Calculated properties

Task: estimate the rev-vdW-DF2 result for the reaction NH2* → NH* + H* on Mo(110) precovered with 7.1 NH per nm² (1.12 nm² cell) (remark: the layer has a lower arrangement that the search missed; the barrier may be too high, as the path starts above the reactants' lowest state; the layer rearranges into a lower form than its reference; the search may have missed a lower arrangement of the layer).
Answer: N-H distance in the transition state (breaking bond) 1.29 Å, magnitude of the transition state's imaginary frequency (rigid slab) 1117 cm-1, net Bader charge on the adsorbate in the transition state -0.82 e and zero-point correction to the forward barrier -0.20 eV

Task: estimate the rev-vdW-DF2 result for the surface reaction Ta(NH3)F(a) → Ta(NH2)F(a) + H(a) on the N termination of ε-TaN(10-11).
Answer: N-H distance in the transition state (breaking bond) 1.28 Å, magnitude of the transition state's imaginary frequency (rigid slab) 1294 cm-1, net Bader charge on the adsorbate in the transition state 0.87 e and zero-point correction to the forward barrier -0.14 eV